| Crystal | Symmetry | Theory | Remark | Formation energy referenced to the I4mm phases of Cs₂ThBr₅I and Cs₂ThCl₅I [meV/atom] |
|---|---|---|---|---|
| ThCs₂BrCl₄I | I4mm, No. 107 | r2SCAN meta-GGA | doubtful: the cell and its end members may not have kept one structure | -1.400 |